First-principles data

Compound; Symmetry; Theory; ħω_p (intraband, unscreened) [eV]; Lowest-energy plasmon [eV]; Plasmonic quality factor −ε1/ε2 at 633 nm; Total solar absorptance of an opaque surface [%]; Fraction of daylight transmitted by a 10-nm-thick film [%]; Average interband contribution to Im(ε) in the 800–2500 nm range
SrZn13; Fm-3c; r2SCAN; 3.64; 11.64; 0.19; 32; 10; 54